## HCOOH* dissociation to CHOH* and O* on Ru(0001) with 1.9 preadsorbed methylcyclopentadienyl groups per nm², 1.59 nm² surface supercell
harmonic transition-state theory on RPBE//rev-vdW-DF2 results
remark: any barrier to entering the layer is left out
log10 of the reaction probability per collision from the gas (300 °C, if the layer doesn't block it): -12.6

## RhH(CO)4* → Rh(CO)4* + H* on Rh(111) precovered with 6.0 NH/nm², 1.01 nm² surface supercell
harmonic transition-state theory on optB88-vdW//rev-vdW-DF2 results
remark: the same calculation in rev-vdW-DF2 missed its lab check on clean surfaces' barriers; the layer rearranges into a higher form than its reference, and a lower one may exist; may be too fast, as any rise to the separated fragments isn't counted
log10 of the reaction probability per collision from the gas (300 °C, if the layer doesn't block it): 0.0

## reaction IrCp(CO)2* → IrCp(CO)* + CO* on Ir(111) precovered with 5.6 CO per nm², 1.61 nm² surface supercell
harmonic transition-state theory on rev-vdW-DF2 results
remark: this method missed its lab check on clean surfaces' barriers; may be too fast, as any rise to the separated fragments isn't counted
log10 of the reaction probability per collision from the gas (300 °C, if the layer doesn't block it): 0.0

## the reaction MoO2F2* → MoOF2* + O* on Mo(110) precovered with 10.7 Si per nm², 1.12 nm² cell
harmonic transition-state theory on r2SCAN+rVV10//rev-vdW-DF2 results
remark: the same calculation in rev-vdW-DF2 missed its lab check on clean surfaces' barriers; the barrier may be too high, as the path starts above the reactants' lowest state; may be too fast, as any rise to the separated fragments isn't counted
log10 of the reaction probability per collision from the gas (300 °C): 0.0